amorphous MoO3 with 4.1 OH per nm² (a model of molybdenum's native oxide), reaction O-H* + MoCl5 → O-MoCl4* + HCl at a full inhibitor layer of bis(dimethylamino)dimethylsilane (bound by SiMe2(NMe2)2 + H* → SiC4H12N* + C2H7N; 2.0 per nm²), less one molecule per cell,, 1.46 nm² cell, gas at 10 Pa
functional: transition-state theory on optB88-vdW//r²SCAN+rVV10
remark: not checked against measurements; from a constrained structure, not a true saddle; one patch of a glass that a learned potential made; the reference layer relaxed to a lower form; the top may be a constrained point on the way into the layer; with estimated vibrations
log10 of the net rate per site in s⁻¹ at 250 °C, for this reaction in the absence of competing ones: 4.1
log10 of the net rate per site in s⁻¹ at 400 °C, for this reaction in the absence of competing ones: 4.1
log10 of the net rate per site in s⁻¹ at 550 °C, for this reaction in the absence of competing ones: 4.0

(111) face of TiN with a complete NH adlayer in the bulk-continuation nitrogen sites, reaction N-H* + HfCp(NMe2)3 → N-Hf(C5H5)(NMe2)2* + HNMe2 (HfCp(NMe2)3 = (cyclopentadienyl)tris(dimethylamido)hafnium), cell footprint 0.93 nm²
functional: rev-vdW-DF2//r²SCAN+rVV10
remark: not checked against measurements
net reaction energy with reactants and products at infinite separation: -0.26 eV

a-Si3N4 with 4.3 NH2/nm² and 4.3 NH/nm², Mo(C6H6)2 adsorbed on a full inhibitor layer of acetylacetone (enol) (bound by Hacac + NH2* → C5H7O2* + NH3; 3.4 per nm²), less one molecule per cell,, cell footprint 1.16 nm²
functional: transition-state theory on rev-vdW-DF2//r²SCAN+rVV10
remark: not checked against measurements; a structure isn't fully relaxed; one patch of a glass that a learned potential made; the slab has a lower form; with estimated vibrations
Arrhenius Ea for molecular desorption at 250 °C: 0.50 eV
common logarithm of k_des in s⁻¹ for the molecularly adsorbed species leaving intact at 150 °C: 10.4
common logarithm of k_des in s⁻¹ for the molecularly adsorbed species leaving intact at 250 °C: 11.6
common logarithm of k_des in s⁻¹ for the molecularly adsorbed species leaving intact at 350 °C: 12.4

Cu2O(100) with 5.6 bridging OH per nm² (a model of copper's native oxide), carrying the product of O-H* + Ru(EtCp)(dmpd) → O-Ru(EtCp)* + Hdmpd, reaction Ru(EtCp)* + H2 → RuH* + EtCpH, A = 1.43 nm², P = 10 Pa
functional: transition-state theory on HSE06-D3(BJ)//r²SCAN+rVV10
remark: not checked against measurements; a spin crossing wasn't calculated; its electronic state is in doubt; the precursor's own reaction is doubtful; the product can fall back, so it assumes a further step that takes 1 s
log10 of the net rate per site in s⁻¹ at 150 °C, for this reaction in the absence of competing ones: -14.3
log10 of the net rate per site in s⁻¹ at 250 °C, for this reaction in the absence of competing ones: -13.6
log10 of the net rate per site in s⁻¹ at 350 °C, for this reaction in the absence of competing ones: -13.1
log10 of the net rate per site in s⁻¹ at 450 °C, for this reaction in the absence of competing ones: -11.2